First-principles data

Formula	Space group	System	Theory	Remark	Result
AlAsO4	C2221, #20	-3% biaxial strain parallel to (001), zero out-of-plane strain	GLLB-SC	-	hole mass (harmonic mean over directions) 3.282 m_e
AlVO4	I41/amd, #141	-	PBEsol	-	hole mass (harmonic mean over directions) 1.398 m_e; shear modulus (Hill average) 50.61 GPa; Young's modulus (Hill average) 139.8 GPa; median energy of the optical transitions 5.639 eV; Poisson's ratio (Hill average) 0.381
FrK2AgAu2Bi2	C2/m, #12	-	r2SCAN	doubtful	hole mass (harmonic mean over directions) 0.354 m_e
Al2PSb	I-42d, #122	-1.6% strain applied along the [100] axis	r2SCAN	-	hole mass (harmonic mean over directions) 0.426 m_e; energy relative to the unstrained cell 1.468 meV/atom; uniaxial stress, positive in tension -1.174 GPa
Ca2HfTiO6	I4/m, #87	-	HSE06	doubtful	hole mass (harmonic mean over directions) 1.945 m_e
BaSrCdP2	Cmc21, #36	-	PBEsol	-	hole mass (harmonic mean over directions) 0.325 m_e
C10H9N3	P-1	-	r2SCAN+D3(BJ)	-	hole mass (harmonic mean over directions) 4.322 m_e
C12F8N4S2	C2/m, #12	-	r2SCAN+rVV10	-	hole mass (harmonic mean over directions) 1.381 m_e
CO2	P42/mnm, #136	-	rVV10	doubtful	hole mass (harmonic mean over directions) 3.164 m_e
Pb2Mg2SSe3	P4mm, #99	pressurized to 3 GPa	GLLB-SC	-	hole mass (harmonic mean over directions) 0.297 m_e
Hf4SnS9Se	P3m1, #156	pressurized to 6 GPa	TASK	-	hole mass (harmonic mean over directions) 0.360 m_e
C10H8N2S2	P21/c, #14	pressurized to 1.5 GPa	rVV10	-	hole mass (harmonic mean over directions) 1.100 m_e
C2H8N4O3	P21/c, #14	pressurized to 1.5 GPa	rVV10	doubtful	hole mass (harmonic mean over directions) 3.437 m_e
CClN	R3m, #160	-	rVV10	-	hole mass (harmonic mean over directions) 1.728 m_e; shear modulus (Hill average) 5.80 GPa; Young's modulus (Hill average) 15.05 GPa; elastic constant C11 15.93 GPa; elastic constant C12 6.83 GPa
RuFeP4	P2/m, #10	biaxially strained by -1% in the (001) plane	HSE06	-	hole mass (harmonic mean over directions) 0.292 m_e; energy relative to the unstrained cell 4.563 meV/atom; mean in-plane stress, positive in tension -5.358 GPa
XeF4	I4/m, #87	-	TASK	-	hole mass (harmonic mean over directions) 4.616 m_e
KCa2BiO5	Immm	-	r2SCAN	doubtful: two programs disagree under PBEsol	hole mass (harmonic mean over directions) 2.259 m_e
Rb3TaTe4	I-43m, #217	-	rMGGAC	-	hole mass (harmonic mean over directions) 0.971 m_e
In2Ga2P3As	Pm, #6	+1.5% biaxial strain parallel to (001), zero out-of-plane strain	r2SCAN+rVV10	-	hole mass (harmonic mean over directions) 0.157 m_e; energy relative to the unstrained cell 5.501 meV/atom; mean in-plane stress, positive in tension 2.474 GPa
AgF2H	R-3m, #166	-	LDA	doubtful	hole mass (harmonic mean over directions) 4.939 m_e
C3H9ClSi	P21/m	-	r2SCAN+D3(BJ)-ATM	doubtful	hole mass (harmonic mean over directions) 2.082 m_e
RhBiSe	P213	at 3 GPa	PBEsol	-	hole mass (harmonic mean over directions) 0.311 m_e
ZrTeClI	R3m	-	r2SCAN+rVV10+SOC	-	hole mass (harmonic mean over directions) 0.778 m_e
orthorhombic MgSiN2	Pna21, #33	+1.6% strain along [001], no Poisson relaxation	r2SCAN	-	hole mass (harmonic mean over directions) 1.445 m_e; energy relative to the unstrained cell 2.687 meV/atom; uniaxial stress, positive in tension 5.449 GPa
Sn2SeTe	-	2D form, biaxially strained in plane by -1%	LDA	-	hole mass (harmonic mean over directions) 0.153 m_e
β-GaS	P63/mmc, #194	+0.75% strain applied along the [11-20] axis	MS1	-	hole mass (harmonic mean over directions) 0.564 m_e
PbZn3SSe3	Pmm2	+0.5% uniaxial strain along [010]	HSE06	doubtful	hole mass (harmonic mean over directions) 0.655 m_e
cubic Bi2Sn2O7	-	biaxially strained by +2% in the (110) plane	PBEsol	doubtful	hole mass (harmonic mean over directions) 3.094 m_e
C4H7BrINTe2	Cc, #9	-	r2SCAN	-	hole mass (harmonic mean over directions) 2.197 m_e
Zn2Ga2N2SO	Pm, #6	-	vdW-DF-C09	-	hole mass (harmonic mean over directions) 0.325 m_e
Sc2GeO5	C2/c	-	SG4	doubtful	hole mass (harmonic mean over directions) 2.744 m_e
Sc6InGaAl4N12	Cm	-	PBEsol	-	hole mass (harmonic mean over directions) 0.944 m_e